## wurtzite aluminium nitride, v_Al-Hᵢ, charge -1, spin 1/2, about Cs symmetry, nucleus: Al with 4 N at 1.87 to 1.93 Å, 1.87 Å from the atom with the most spin, mean of 2 alike
PBEsol on HSE06 geometries results
²⁷Al nuclear quadrupole coupling constant (NQCC): 6.22 MHz
Voronoi spin population of the atom: -0.001 electrons

## wurtzite indium mononitride, Zn_In center, q = -1, defect density 1×10²⁰ cm⁻³, without phonon-carrier scattering, orientational average
PBEsol (partly with r2SCAN force constants) + T-matrix and Boltzmann transport results
remark: the same calculation in r2SCAN missed its lab check on dopants that give free carriers; the defect's scattering is probably a little low; the host's gap nearly or wholly closes in this functional
reduction in lattice thermal conductivity at 300 K: 26 %
excess thermal resistivity at 300 K: 3.1 m K/kW

## clean Ru(0001) surface, reaction HfCp(NMe2)3 → Hf(C5H5)(NMe2)2* + NMe2* (HfCp(NMe2)3 = (cyclopentadienyl)tris(dimethylamido)hafnium) at a full inhibitor layer of thiophene (bound by thiophene → C4H4S*; 2.5 per nm²), A = 1.57 nm², P = 10 Pa
transition-state theory on r2SCAN+rVV10 results
remark: not checked against measurements; with estimated vibrations
log10 of the pre-exponential factor for the reaction from the adsorbed state in s⁻¹ at 250 °C: 8.4
log10 of the first-order rate constant for reaction of the adsorbed species, in s⁻¹, at 250 °C: -11.8

## one Na atom on free-standing monolayer 1H-WS2 with one S vacancy in the upper face
rev-vdW-DF2 on r2SCAN+rVV10 geometries results
remark: the same calculation in r2SCAN+rVV10 missed its lab check
E_ads at the most favorable site, referenced to the isolated atom, positive for binding: 1.88 eV
energy at the penetration transition state, referenced to the free atom: 6.61 eV
relative energy of the deepest site (zero: adatom on pristine sheet): -1.13 eV
ΔETS for passing through the sheet (ref. adatom on pristine sheet): 7.37 eV

## the aqueous cleavage of the Si-O bond of SiF3-OB(OH)2 (a cluster model of borosilicate glass) by F⁻, 3 further explicit waters, etchant at 1 mol/L, associative path
LC-ωPBE-D3(BJ)/SMD//B3LYP-D4 results
remark: this method missed its lab check; the change with temperature is unreliable
log10 of the pseudo-first-order Eyring rate constant per bond in s⁻¹ at 80 °C and 1 mol/L etchant: 7.4

## nickel monoaluminide (NiAl) (Pm3̄m), [100] tensile deformation with full transverse and shear relaxation
DFT-PBEsol results
true tensile stress at 15% strain: 9.09 GPa
true tensile stress at 17.5% strain: 10.4 GPa
true tensile stress at 20% strain: 11.5 GPa
true tensile stress at 22.5% strain: 12.7 GPa
true tensile stress at 25% strain: 14.6 GPa
true tensile stress at 27.5% strain: 16.8 GPa

## β2(2×4) reconstruction of otherwise bare GaAs(001), reaction Ga(CH3)2* → GaCH3* + CH3* (decomposition of an adsorbed fragment; the group's CH3 moves to a surface Ga atom that is two bonds from its site, and its Ga atom bonds to a surface As atom that is bonded to its site) at a threefold atom at the trench's edge and the dimer atom that it bears (Ga-CH3 and As-Ga(CH3)2), A = 2.55 nm² per surface cell
transition-state theory on r2SCAN+rVV10 results
remark: this method missed its lab check on barriers; the surface rearranged as it relaxed
log10 of the rate coefficient for crossing the barrier, in s⁻¹, at 400 °C: 3.6
log10 of the rate coefficient for crossing the barrier, in s⁻¹, at 550 °C: 5.2
log10 of the rate coefficient for crossing the barrier, in s⁻¹, at 700 °C: 6.3

## fluorite-type cobalt disilicide, (001) single crystal, transport along [110], fully diffuse surface scattering (p = 0)
r2SCAN + a Boltzmann size-effect model results
remark: not checked against measurements; its bulk resistivity comes from a calculation that missed its lab check
thin-film resistivity at 295 K and 5 nm thickness: 17.0 μΩ·cm
thin-film resistivity at 295 K and 10 nm thickness: 13.0 μΩ·cm
thin-film resistivity at 295 K and 20 nm thickness: 10.9 μΩ·cm

## isolated neutral P–In diatomic system, lowest-energy state found, zero impact parameter, as a function of c.m. collision energy
scalar-relativistic r2SCAN results
remark: not checked against measurements
closest-approach distance at 1 eV: 1.869 angstrom
closest-approach distance at 3 eV: 1.754 angstrom
closest-approach distance at 10 eV: 1.550 angstrom
closest-approach distance at 30 eV: 1.306 angstrom
closest-approach distance at 100 eV: 1.024 angstrom
closest-approach distance at 300 eV: 0.795 angstrom

## gas-phase reaction Hf(MeCp)Me3 → Hf(MeCp)Me2 + Me
a collision-limit estimate on r2SCAN-D4//PBE0-D3(BJ) results
remark: not checked against measurements
log10 of an upper bound on the high-pressure rate constant in s⁻¹ at 200 °C: -15.3
log10 of an upper bound on the high-pressure rate constant in s⁻¹ at 300 °C: -9.4
log10 of an upper bound on the high-pressure rate constant in s⁻¹ at 400 °C: -5.3

## amorphous InGaZnO4 of low density (4.75 g/cm³), Ga atom (bonded to 4 O; 2.74 Å from the defect) at an O vacancy (charge +2; the missing O was bonded to 2 In and 1 Ga; nearest metals In at 1.9 Å, In at 2.5 Å, Ga at 2.7 Å, Ga at 3.4 Å and In at 3.8 Å)
HSE06 on r2SCAN geometries results
remark: such values missed their lab check; a learned potential made the glass
⁷¹Ga quadrupole coupling C_Q (eQV_zz/h): -25.0 MHz

## gaseous GeH2F2, name: difluorogermane
ωB97X-D3(BJ) results
centre-to-ligand Ge–H distance: 1.524 angstrom
centre-to-ligand Ge–F distance: 1.729 angstrom
angle F-Ge-F: 105 deg
F–Ge–H angle: 108 deg
angle H-Ge-H: 119 deg